Simulation summary

* BPS4 (space group I222, orthorhombic), neutral missing phosphorus atom, +2.4% biaxial strain in the (001) plane, 36-atom supercell: DFT-LDA net magnetic moment of the simulation cell (spin only) 1 μ_B, maximum atom-resolved spin moment 0.243 μ_B
* SiO2 (space group Ima2, orthorhombic), nitrogen substitutional on oxygen (site 3 of 3), x_N = 12.5%: DFT (PBEsol) net magnetic moment of the simulation cell (spin only) 1 μ_B, maximum atom-resolved spin moment 0.527 μ_B
* ilmenite-type ZnGeO3, neutral zinc on the germanium site, 40-atom supercell: DFT (PBE) (remark: doubtful) net magnetic moment of the simulation cell (spin only) 2 μ_B
* MgCdZn2O4 (space group P3m1, trigonal), neutral missing zinc atom (site 1 of 2), 32-atom supercell: DFT (PBEsol) (remark: doubtful: the moment doesn't fit the electron count, so bands are partly filled on this k-mesh) net magnetic moment of the simulation cell (spin only) 1.744 μ_B, maximum atom-resolved spin moment 0.294 μ_B
* Ga4TeSe2S (space group P3m1, trigonal), neutral sulfur on the gallium site (site 3 of 4), 32-atom supercell: r2SCAN+D3(BJ) net magnetic moment of the simulation cell (spin only) 0.963 μ_B, maximum atom-resolved spin moment 0.325 μ_B
* kyanite (Al2SiO5), neutral missing silicon atom (site 1 of 2), 32-atom supercell: DFT (PBEsol) net magnetic moment of the simulation cell (spin only) 4 μ_B, maximum atom-resolved spin moment 0.731 μ_B
* Ge3SiO8 (space group C2, monoclinic), bismuth substitutional on germanium (site 2 of 2), x_Bi = 8.33%: r2SCAN meta-GGA net magnetic moment of the simulation cell (spin only) 1 μ_B, maximum atom-resolved spin moment 0.244 μ_B
* ZnO, nitrogen substitutional on oxygen, x_N = 25%: r2SCAN meta-GGA (remark: doubtful) net magnetic moment of the simulation cell (spin only) 0.300 μ_B, maximum atom-resolved spin moment 0.213 μ_B
* SnPtS2Se2 (space group P3m1, trigonal), niobium substitutional on tin, site fraction 1/4: r2SCAN0 (remark: doubtful) net magnetic moment of the simulation cell (spin only) 0.000 μ_B, maximum atom-resolved spin moment 0.000 μ_B
* ScGa3Al2N6 (space group Cm, monoclinic), neutral missing aluminum atom (site 1 of 2), 36-atom supercell: DFT (PBEsol) net magnetic moment of the simulation cell (spin only) 3.001 μ_B, maximum atom-resolved spin moment 0.486 μ_B
* rutile-type CaBr2, neutral missing calcium atom, 24-atom supercell: DFT (PBEsol) (remark: doubtful: the moment doesn't fit the electron count, so bands are partly filled on this k-mesh) net magnetic moment of the simulation cell (spin only) 1.508 μ_B, maximum atom-resolved spin moment 0.126 μ_B
* K2NaCl3 (space group P-3m1, trigonal), cadmium substitutional on sodium, site fraction 1/4: DFT (PBE) net magnetic moment of the simulation cell (spin only) 0.999 μ_B, maximum atom-resolved spin moment 0.346 μ_B
* InGa3N4 (space group P-43m), Eu substituting for In, 1 in 4: DFT (PBE) net magnetic moment of the simulation cell (spin only) 6 μ_B, maximum atom-resolved spin moment 6.054 μ_B
* Sr2HfTiO6 (space group I4/m, tetragonal), neutral missing hafnium atom, 40-atom supercell: DFT (PBEsol) net magnetic moment of the simulation cell (spin only) 4 μ_B, maximum atom-resolved spin moment 0.261 μ_B
* GaAl2As3 (space group Cm, monoclinic), neutral missing arsenic atom (site 1 of 6), 36-atom supercell: B3LYP (remark: doubtful) net magnetic moment of the simulation cell (spin only) 0.500 μ_B, maximum atom-resolved spin moment 0.063 μ_B
* monoclinic NaOH, neutral interstitial hydrogen, 24-atom supercell: r2SCAN meta-GGA (remark: doubtful: the moment doesn't fit the electron count, so bands are partly filled on this k-mesh) net magnetic moment of the simulation cell (spin only) 0.816 μ_B, maximum atom-resolved spin moment 0.087 μ_B
* YVO4 (space group I41/amd), neutral H interstitial, 36-atom cell: DFT (PBEsol) net magnetic moment of the simulation cell (spin only) 0.927 μ_B, maximum atom-resolved spin moment 0.622 μ_B
* Hg4Se3Te (space group P3m1, trigonal), silver substitutional on mercury (site 1 of 4), site fraction 1/16: r2SCAN meta-GGA (remark: doubtful: the moment doesn't fit the electron count, so bands are partly filled on this k-mesh) net magnetic moment of the simulation cell (spin only) 0.667 μ_B, maximum atom-resolved spin moment 0.084 μ_B
* Hf3S4Se2 (space group P-3m1), neutral Cu interstitial, 36-atom cell: DFT-LDA (remark: doubtful) net magnetic moment of the simulation cell (spin only) 0.002 μ_B, maximum atom-resolved spin moment 0.000 μ_B
* CoCr2O4 (space group I41/amd, tetragonal), indium substitutional on cobalt, site fraction 1/4: r2SCAN meta-GGA net magnetic moment of the simulation cell (spin only) 15.96 μ_B, maximum atom-resolved spin moment 2.942 μ_B
* ZnSiN2 (space group P3m1), neutral N vacancy (next to 1 Si), 36-atom cell: DFT (PBE) (remark: doubtful) net magnetic moment of the simulation cell (spin only) 1 μ_B
* half-Heusler LaPtBi (space group F-43m), neutral B interstitial, 24-atom cell: r2SCAN+D3(BJ) net magnetic moment of the simulation cell (spin only) 1.073 μ_B, maximum atom-resolved spin moment 0.326 μ_B
* willemite-II Si3N4 (space group I-43d, cubic), carbon substitutional on nitrogen, x_C = 12.5%: DFT (PBE) (remark: doubtful) net magnetic moment of the simulation cell (spin only) 0.200 μ_B, maximum atom-resolved spin moment 0.047 μ_B
* Cd3SSe2 (space group Cm, monoclinic), neutral missing cadmium atom (site 4 of 6), 36-atom supercell: HSE06 hybrid DFT (remark: doubtful) net magnetic moment of the simulation cell (spin only) 2 μ_B